Computed values

When H_i near the a-HfO<sub>2</sub>/a-In<sub>3</sub>GaZn<sub>2</sub>O<sub>8</sub> interface (amorphous In<sub>3</sub>GaZn<sub>2</sub>O<sub>8</sub> layer, 3.0 Å away from interface 1, bonded to 1 oxygen when the charge is +1, and to 1 gallium and 1 indium when it is -1) is calculated with DFT-HSE06 (remark: one site in one model), the net spin moment (charge state +1) is 0.00 μB, the length of the H atom's shortest bond, to O (charge state +1) is 1.016 Å and the intrinsic atomic orbital (IAO) charge of the H atom (charge state +1) is 0.36 e. We ran HISS on near-interface W_Ga with added H in a-SiO<sub>2</sub>/a-InGaZnO<sub>4</sub> (model 2) (4.0 Å deep in a-InGaZnO<sub>4</sub>, measured from interface 1) (remark: one site in one model; shallow levels aren't counted) and found that its stable charge across the gap of amorphous InGaZnO4 is 4 e. When Si-N bond breaking by H2O (aqueous, Si3N4 cluster model Si(NHSiH<sub>3</sub>)(NH<sub>2</sub>)<sub>2</sub>-NH<sub>2</sub>) (competing associative path, not the lowest found, 3 extra explicit waters, pure water) is calculated with LC-ωPBE-D3(BJ)/SMD//B3LYP-D4 (remark: this method missed its lab check; ωB97M-V's Si-N barriers are far below those from measured etch rates), the Gibbs energy barrier at 25 °C (largest rise from the reactants or any minimum reached first) is 75.4 kJ/mol. When a free-standing (001) film of 4 cation layers cut from polar orthorhombic (Pca21) ZrO2 (polar axis c, 1×2 cell, with 1 × (O²⁻ added on the positive face and O²⁻ taken off on the negative face) per 53 Å² cell) is calculated with r2SCAN+rVV10 (remark: not checked against measurements; it may have no barrier to the lower form; only metastable), the effective coordination number in cation layer 1 (counted from the polarization's positive face) is 4.8, the effective coordination number in cation layer 2 (counted from the polarization's positive face) is 6.8, the effective coordination number in cation layer 3 (counted from the polarization's positive face) is 6.6 and the effective coordination number in cation layer 4 (counted from the polarization's positive face) is 5.2. When HF + Ti(OH)<sub>3</sub>(OTiF<sub>3</sub>) → TiF<sub>4</sub> + Ti(OH)<sub>4</sub> (in water) (1 mol dm⁻³ in pure water, undissociated forms, no explicit solvent) is calculated with PBE0-D3(BJ)/SMD//B3LYP-D4 (remark: checked against only a few measurements; the continuum hydrates HF too weakly), the Gibbs energy of reaction at 25 °C is -8.9 kJ/mol. We ran ωB97X-D3(BJ) on gaseous CrO2Cl(NH2)⁺ (doublet, cation of: amidochlorodioxochromium) and found that its O-Cr-O angle is 110 degrees. When interstitial H in amorphous In-Zn oxide (In:Zn = 1:1) (mean over samples, Fermi level at the conduction band minimum, against ½H2) is calculated with DFT-r2SCAN (remark: a learned potential made the glass; not checked against measurements), the formation energy at the most stable site (charge +1) is -1.50 eV and the formation energy at the most stable site (charge -1, counting only the hydride at -1) is 0.97 eV. When the band of the antisymmetric Si-O stretch of O bonded to C and Si (mixed with the skeletal bend at Si bonded to C, two O and Si; one mode per cell) at the reacting site after the step Si-H* + Si(nPr)(OMe)3 → Si-Si(nPr)(OMe)2* + MeOH on dimerized Si(100) slab (2×1 reconstruction, one terminal H per dimer atom) (1.2 nm² surface cell) is calculated with rev-vdW-DF2 (remark: not checked against measurements; the product may have lower forms), the infrared intensity (per cell, field normal to the surface) is 1.4 km/mol. When Cl at the Σ9 (221)[1-10] symmetric tilt grain boundary in bcc Mo (with 1.12 solute atoms per square nanometre) is calculated with RPBE (remark: the same calculation in r2SCAN missed its lab check), the segregation energy from its most stable site in bulk Mo (negative if bound) (most stable site) is -1.99 eV. When the reaction Si-O + H2O → Si-OH + H-O of one molecule with one Si-O bond in amorphous CaMgSi2O6 (at one 1.7 Å bond picked for a low transition state, with the attacked Si bonded to 5 O, and the leaving O to 2 Si at an angle of 126° to the bond) is calculated with r2SCAN+rVV10 (remark: barely checked against measurements; a learned potential made the glass; other bonds change too; probably about 0.2 eV too low, to judge by coupled cluster on molecules; the search is unsure in glasses with a metal), the transition-state energy (relative to the free gas and the empty glass) is -0.28 eV. When an excess fluorine atom in a-Ti<sub>37</sub>Al<sub>27</sub>C<sub>36</sub> (most stable position in a single cell, aluminum neighbors at 1.77, 1.81 and 2.56 Å) is calculated with DFT-r2SCAN (remark: a learned potential made the glass), the rough partial volume of F is 5.3 Å³ and the largest displacement of a host atom (one of Al) is 0.72 Å. When a Ga atom (bonded to 4 O at 1.81 to 1.87 Å) (the higher in coupling of 2 such) in amorphous InGaZnO4 (defect-free, quenched sample 4) is calculated with r2SCAN with semicore states (remark: such values missed their lab check; a learned potential made the glass), the quadrupole coupling C_Q of ⁷¹Ga is 18.4 MHz. We ran r2SCAN+rVV10 on the reaction Hf(MeCp)2Me(OMe) → Hf(MeCp)2(OMe)* + Me* (Hf(MeCp)2Me(OMe) = methoxo(methyl)bis(methylcyclopentadienyl)hafnium) at a full inhibitor layer of pyridine (bound by pyridine → C5H4N* + ½ H2; 4.7 per nm²) on W (110), bare (surface cell area 1.48 nm²) (remark: not checked against measurements; from a constrained structure, not a true saddle) and found that its transition-state energy (relative to the separated reactants) is 4.13 eV, its activation barrier (from the adsorbed state) is 4.83 eV and its shift of the transition-state energy by the inhibitor (inhibited less uninhibited surface, each at its best site) is 7.21 eV. When AlHI<sub>2</sub>* → AlI<sub>2</sub>* + H* on Al/Co-terminated CoAl(110) is calculated with harmonic transition-state theory on r2SCAN+rVV10//rev-vdW-DF2 (remark: the same calculation in rev-vdW-DF2 missed its lab check on barriers; an adsorbate has partly split; only an estimate, as no saddle converged; the slab's lower magnetic state isn't used), the log10 of the forward rate constant in s⁻¹ (200 °C) is 7.8, the log10 of the forward rate constant in s⁻¹ (300 °C) is 8.6 and the log10 of the forward rate constant in s⁻¹ (400 °C) is 9.2. When a vacancy of N in beta-Si3N4 (space group P63/m) (on the N site with 3 Si neighbours at a mean 1.74 Å, net spin 0 μB at charge -1 and 1 μB at charge -2, in a metastable form at charge -2) is calculated with DFT-r2SCAN (remark: such values missed their lab check), the relaxation energy (charge -1, from the geometry of charge -2) is 0.85 eV, the Huang Rhys factor (charge -1, from the geometry of charge -2) is 13, the effective phonon energy (charge -1, along the -1/-2 configuration coordinate) is 59 meV, the relaxation energy (charge -2, from the geometry of charge -1) is 0.77 eV, the Huang Rhys factor (charge -2, from the geometry of charge -1) is 12 and the effective phonon energy (charge -2, along the -1/-2 configuration coordinate) is 57 meV. When a Cl atom (in Cl2Si; bonded to Si) of reacted SiCl4 (split into Cl2Si (on O and Ru) and 2 × Cl (on Ru)) on Ru(0001) with a quarter monolayer of atomic oxygen adsorbed at hcp hollows in a (2×2) arrangement (coverage 0.99 × 10¹⁴ cm⁻²) is calculated with r2SCAN on r2SCAN+rVV10 geometries (remark: other products may be lower), the Bader charge of Cl (ground state) is -0.74 e, the Bader charge of Cl (with the core hole, counting its charge) is -0.04 e and the adsorbate's gain of Bader electrons with the core hole (which overstates the charge transfer) is 0.75. When the gas-phase dissociation Hf(MeCp)2(OMe) → Hf(MeCp)(OMe) + MeCp is calculated with r2SCAN-D4//ωB97X-D3(BJ) (remark: not checked against measurements), the bond dissociation energy at 0 K is 4.34 eV. When polar orthorhombic (Pca21) Hf0.5Zr0.5O2 with Zn on 6.25% of the cation sites and compensating vacancies on 3.12% of the O sites (stress-free, one quasi-random Hf15Zr15Zn2O62 cell, single domain, axis 1 the long one and 3 along the polarization as counted from fluorite) is calculated with r2SCAN+rVV10 (remark: not checked against measurements), the elastic constant C11 is 348 GPa, the elastic constant C22 is 378 GPa, the elastic constant C33 is 389 GPa, the elastic constant C23 is 131 GPa, the elastic constant C13 is 110 GPa and the elastic constant C12 is 141 GPa. When the gas-phase reaction Cu(acac)2 + H2 → CuH(acac) + Hacac (acac: acetylacetonato) is calculated with PBE0-D3(BJ) (remark: not checked against measurements), the reaction enthalpy at 298 K is 129.8 kJ/mol and the reaction entropy at 298 K and 1 bar is 85 J/(mol K). We ran B3LYP-D4/C-PCM on aqueous Si(GeH3)2(OH)-GeH3 (before any attack on the bond shown by the dash) and found that its Si-Ge distance (bond to the leaving group) is 2.399 Å. We ran DFT-r2SCAN on Y-substituted Si site in an a-SiO<sub>2</sub> stack with Mo(110) electrodes on both sides and 1.8 more O per square nanometre (amorphous SiO<sub>2</sub> region, 3.9 Å away from the last atomic plane of the electrode at interface 1, bonded to 4×O, 8.9×10¹³ cm⁻²) (remark: one site in one model; the defect moves or rebonds away from this site; includes a wider rearrangement of the stack; only its sign was checked against measurements) and found that its shift of the electron barrier (positive if the effective work function rises) is 0.45 eV. We ran ωB97M-V//ωB97X-D3(BJ) on gaseous TiCl(NMe2)2⁻ (triplet, anion of: chlorobis(dimethylamido)titanium) (remark: the singlet is spin-contaminated, so the true gap may differ much; a ground state's spin is unsure) and found that its electronic energy of the singlet relative to the triplet is 0.14 eV. When an O vacancy in amorphous In2O3 (180-atom sample no. 6) is calculated with HSE06 (relaxed in HSE06) (remark: a learned potential made the glass; not checked against measurements; the highest saddle's energy is only estimated; corrected for the glass's own relaxation), the long-range migration barrier from the deepest site (charge +2) is 1.12 eV. When an O atom (neighbours Zn at 1.99 Å (which has 4 O), Zn at 2.00 Å (3 O), Zn at 2.01 Å (4 O), Zn at 2.15 Å (4 O); 2.68 Å from the defect) at an O vacancy (charge +1; the missing O was bonded to 4 Zn; nearest metals Zn at 1.8 Å, Zn at 2.1 Å, Zn at 2.3 Å, Zn at 2.6 Å and Zn at 3.6 Å) in amorphous In-Zn oxide (In:Zn = 1:5) is calculated with DFT-r2SCAN (remark: a learned potential made the glass; it may ionize in a larger cell; this form is never the stable one in HSE06), the net s spin on the atom (in its PAW sphere) is 0.005 electrons and the net p spin on the atom (in its PAW sphere) is 0.037 electrons.